DFT results

formula; system; functional; remark; free-surface segregation energy of a solute from a substitutional site in bulk Mo to the TaN fracture surface (negative if bound) [eV]
interfacial Zn in the Mo(110)/Ta-TaN(0001) coincidence interface (Ta-terminated TaN, WC structure type); one solute atom per 1.05 nm², matched at 15:14 surface cells, rotated by 0.4°, TaN strained by 1.4% and -0.7%; r²SCAN; "not checked against measurements; an idealized interface, with no sites tried inside the TaN; the host has moments that may be an artifact"; -1.13